Computed values

GGA-PBEsol predicts that the (110) surface of pretulite (O4PSc) (4.7 Å slab) has a surface energy of 0.87 J/m2.
GGA-PBEsol predicts that AlAs3Ga2 (010) (Cm, monoclinic) (6.0 Å slab) has a mean distance to the nearest neighbour of 2.455 Å, a distance between the film's outermost nuclei of 4.506 Å and a shortest distance between two atoms of 2.442 Å.
GGA-PBE gives CdO3Zn2 (100) (Cmc2_1, orthorhombic) (10.2 Å slab) an ionization energy of 6.30 eV.
MACE-MPA-0 (machine-learned potential) gives HfN3Ti2 (P2/m, monoclinic) a volume of 10.4 Å³/atom.
rev-vdW-DF2 predicts that a sheet of Ni3Cl5Br (Cm) (1 layer) has a mean distance to the nearest neighbour of 2.397 Å, a height between the outermost atoms of 2.841 Å, a lattice constant a of 3.478 Å and a lattice constant b of 18.05 Å.
HSE06@PBE predicts that wurtzite MgTe (10-10) (4.0 Å slab) has an ionization energy of 6.32 eV.
GGA-PBEsol gives AlF5Fe (100) (Immm, orthorhombic) (7.2 Å slab) an ionization energy of 4.51 eV.
DFT-LDA predicts that a neutral In-on-As antisite (site 2 of 2) in AlAs2In4P3 (Cm, monoclinic) (relative to the pure elements, supercell of 30 atoms) (remark: doubtful: it includes the strain energy of another functional's geometry) has a formation energy of 2.07 eV.
MACE-MPA-0 (machine-learned potential) predicts that Ag3Cu3Sn2 (Pmm2) has a bulk modulus of 79 GPa.
GGA-PBE gives Sr2HfTiO6 (I4/m) a formation energy of -3.29 eV/atom.
GGA-PBE gives SiSn (10-10) (P6_3mc, hexagonal) (hydrogen-terminated film, 11.0 Å thick) an ionization energy of 4.46 eV.
DFT-LDA gives Cs incorporated on the K sublattice in ClK (Pm-3m, cubic) (on 1 of 16 sublattice sites) a substitution energy of 0.08 eV.
GGA-PBEsol gives AsNbV2 (Ama2, orthorhombic) a formation energy of -0.43 eV/atom.
GGA-PBE gives AlIn2N6Sc3 (100) (C2/m, monoclinic) (6.8 Å slab) a mean distance to the nearest neighbour of 2.158 Å, a distance between the film's outermost nuclei of 4.476 Å and a shortest distance between two atoms of 2.080 Å.
PBEsol+D3 gives a two-dimensional crystal of In2Te5 (Cmc2_1, orthorhombic) (N = 2 layers) a calculated smallest direct gap of 1.060 eV.
GGA-PBE predicts that IrO4W (I4_1md, tetragonal) has a bulk modulus of 244 GPa.
GGA-PBEsol predicts that HfNa8O6 (R-3, rhombohedral) has a mean electron effective mass of 0.36 m_e.
GGA-PBEsol predicts that fcc Pt (110) (20.8 Å slab) has a mean distance to the nearest neighbour of 2.720 Å, a distance between the film's outermost nuclei of 19.12 Å and a shortest distance between two atoms of 2.667 Å.
r²SCAN gives a neutral Ga vacancy (next to 4 Sb) in Ga3AsSb2 (I-4m2) (30-atom cell, from the pure elements) a formation energy of 2.38 eV.
PBE+U gives MnSe (R-3m, rhombohedral) a largest spin moment on one atom of 4.473 μB.
GGA-PBEsol gives I3P3Pt4Tl2 (P3m1, trigonal) a volume of 22.9 Å³/atom.
GGA-PBEsol gives K incorporated on the Cs sublattice in rock-salt CsF (Fm-3m, cubic) (on 1 of 16 sublattice sites) a substitution energy of 0.07 eV.
GGA-PBE gives C2SiZr (11-20) (P6_3mc, hexagonal) (6.7 Å slab) (remark: doubtful: it includes the strain energy of another functional's geometry) a surface energy of 1.36 J/m2.
vdW-DF2 predicts that a two-dimensional crystal of GeSb2Te4 (R3m, rhombohedral) (N = 2 layers) (remark: doubtful) has an electron affinity of 4.20 eV.